Calculated properties

Q: What does TASK give for a near-interface In vacancy at Al2O3 on In-terminated InP(001) (9.4 Å into the InP from interface 2, the lower cation-terminated (001) face of InP against Al2O3, at a site bonded to 4 P) (remark: one site in one model; a metastable level in HSE06; the same calculation in HSE06 missed its lab check)?
A: The transition level above valence band of InP (-2/-3) is 0.87 eV.